Formula; Symmetry; Case; Method; Remark; Result
β-Li3PO4; -; Mn at the Li position, site 4b at 0.25 0.33 0.5, in the growth that favours it most; r2SCAN with HSE06 band edges; further charges may be stable; "charge-state +3 formation energy (EF at the VB maximum) -4.08 eV; charge-state +2 formation energy (EF at the VB maximum) -4.59 eV; charge-state +1 formation energy (EF at the VB maximum) -3.41 eV; charge-state 0 formation energy (EF at the VB maximum) 2.69 eV; charge-state -1 formation energy (EF at the VB maximum) 8.77 eV; charge-state -2 formation energy (EF at the VB maximum) 16.36 eV"
o-HfO2; Pca21; Ta at the Hf position next to La at the Hf position; PBE0; "some electrons of La_Hf–Ta_Hf(-4) may be the host's own; La_Hf–Ta_Hf(-4) may not be converged; some electrons of Ta_Hf(-3) may be the host's own"; complex binding energy (positive if bound) for (La_Hf-Ta_Hf)′′′′ formed from La_Hf′ + Ta_Hf′′′ 0.01 eV
Li3BN2; P21/c; Si at the N position, site 4e at 0.49 0.2 0.13; HSE06; further charges may be stable; "transition level ε(+/3+) measured from the VBM 1.39 eV; transition level ε(+/3+) measured down from the CBM 3.31 eV; transition level ε(0/+) measured from the VBM 2.20 eV; transition level ε(0/+) measured down from the CBM 2.50 eV; transition level ε(-/0) measured from the VBM 2.45 eV; transition level ε(-/0) measured down from the CBM 2.25 eV"
PdSr3Ba; I4mm; -; r2SCAN+rVV10; -; calculated monolayer bandgap Eg 0.00 eV
2H-MoS2; P63/mmc; Se at the S position next to Re at the Mo position; r2SCAN; the donor level of Re_Mo is probably too deep; "complex binding energy (positive if bound) for (Re_Mo-Se_S)^{•} formed from Re_Mo^{•} + Se_S^{×} 0.03 eV; complex binding energy (positive if bound) for (Re_Mo-Se_S)^{×} formed from Re_Mo^{×} + Se_S^{×} 0.04 eV"
TiB; Pnma; silver dissolved at low concentration; r2SCAN; "it replaces Ti; with a chemical potential of -0.19 eV for the replaced atom"; E_sol relative to the pure solute element 3.03 eV
YPSe3S; P-1; missing Se atom, site 2i at 0.12 0.53 0.77, in the growth that favours it most; r2SCAN+rVV10 with HSE06 band edges; further charges may be stable; formation energy for EF in the middle of the band gap 1.14 eV
ordered Mg0.25Cd0.75O; P-43m; (1 0 0) slab, outermost layer half a layer of Cd, subsurface 2 O, from the bulk band edges; HSE06; -; electron affinity χ 4.1 eV